Simulation summary

Formula  Case  Method  Remark  Result
a regular Hf-O bond near the interface of amorphous HfO2 on amorphous InGa3Zn2O8  3.0 Å into the amorphous HfO2 from interface 1, total charge 0, reaction: among the atoms of Hf-O + HF, a step that breaks O-Hf, O-H, O-Hf, O-Hf, Hf-O, Hf-O and Hf-F and forms Zn-O, O-Hf, O-Hf, O-Hf, O-Hf, O-Hf, O-H, Hf-F, Hf-O, Hf-F and Hf-O  r2SCAN+rVV10  one path at one site in one model; a more direct path may be much lower; may include a change elsewhere in the stack; more than one step, with one saddle converged; not checked against measurements  transition-state energy, E_TS, with the bare neutral site and HF in the gas phase as the energy zero 0.04 eV
regular Ge-O bond near the interface of GeO2 on Ge(001)  1.4 Å into the amorphous GeO2 from interface 1, total charge 0, reaction: Ge-O + HF → Ge-F + H-O  RPBE  one path at one site in one model; may include a change elsewhere in the stack; the bonds that change differ from those named; more than one step, with one saddle converged; not checked against measurements  transition-state energy, E_TS, with the bare neutral site and HF in the gas phase as the energy zero 0.77 eV
ordinary bond between two As atoms in the near-interface region of Al2O3 on (001)-oriented, As-terminated In0.5Ga0.5As  1.2 Å into the In0.5Ga0.5As from interface 1, the upper As-terminated (001) face of In0.5Ga0.5As against Al2O3, total charge 0, reaction: among the atoms of As-As + HF, a step that breaks As-As, Al-O and F-H and forms As-As, As-H, Al-F and Al-F  HSE06 hybrid DFT  one path at one site in one model; a more direct path may be much lower; an end point may not be fully relaxed; not checked against measurements  transition-state energy, E_TS, with the bare neutral site and HF in the gas phase as the energy zero 0.26 eV
non-defect Hf-O bond near the interface of a-In2O3 covered by a-HfO2  2.0 Å into the amorphous HfO2 from interface 1, total charge 0, reaction: among the atoms of Hf-O + HF, a step that breaks In-O, In-O, In-O, In-O, In-O, Hf-O, Hf-O, Hf-F, Hf-O, Hf-O and Hf-F and forms In-O, In-O, In-O, In-O, Hf-O, Hf-O, Hf-F, Hf-F, Hf-O and Hf-O  RPBE  one path at one site in one model; a more direct path may be much lower; may include a change elsewhere in the stack; not checked against measurements  transition-state energy, E_TS, with the bare neutral site and HF in the gas phase as the energy zero 1.53 eV
non-defect In-O bond near the interface of a-In3GaZn2O8 covered by a-Al2O3  3.3 Å into the amorphous In3GaZn2O8 from interface 2, total charge 0, reaction: among the atoms of In-O + HF, a step that breaks Zn-O and O-H and forms Zn-O, Zn-O and O-H  r2SCAN+rVV10  one path at one site in one model; a more direct path may be much lower; not checked against measurements  transition-state energy, E_TS, with the bare neutral site and HF in the gas phase as the energy zero 0.03 eV
a regular In-O bond near the interface of amorphous HfO2 on amorphous In3GaZn2O8  2.3 Å into the amorphous In3GaZn2O8 from interface 1, total charge 0, reaction: among the atoms of In-O + HF, a step that breaks O-H and forms O-H  HISS  one path at one site in one model; a more direct path may be much lower; not checked against measurements  transition-state energy, E_TS, with the bare neutral site and HF in the gas phase as the energy zero 1.33 eV
regular Si-N bond near the interface of nitrided SiO2 on Si(001)  1.5 Å into the amorphous SiO2 from interface 1, total charge 0, reaction: Si-N + HF → Si-F + H-N  HISS  one path at one site in one model; may include a change elsewhere in the stack; more than one step, with one saddle converged; not checked against measurements  transition-state energy, E_TS, with the bare neutral site and HF in the gas phase as the energy zero 1.09 eV
O vacancy near the interface of SiO2 on Si0.75Ge0.25(001) strained to Si  0.9 Å into the Si0.75Ge0.25 from interface 1, total charge 0, reaction: Si-Si + HF → Si-F + H-Si  r2SCAN meta-GGA  one path at one site in one model; not checked against measurements  transition-state energy, E_TS, with the bare neutral site and HF in the gas phase as the energy zero 0.74 eV; relative energy of the final state (zero: separated neutral site and HF gas molecule) -1.66 eV
a regular Zn-O bond near the interface of amorphous HfO2 on amorphous InGaZn4O7  0.2 Å into the amorphous HfO2 from interface 1, total charge 0, reaction: among the atoms of Zn-O + HF, a step that breaks Zn-O, Zn-O, Hf-O, Hf-F, Hf-O, Hf-O, Hf-F, Hf-O and O-H and forms Ga-O, Hf-O, Hf-O, Hf-O, Hf-F, Hf-F and O-H  HSE06 hybrid DFT  one path at one site in one model; a more direct path may be much lower; not checked against measurements  transition-state energy, E_TS, with the bare neutral site and HF in the gas phase as the energy zero 0.67 eV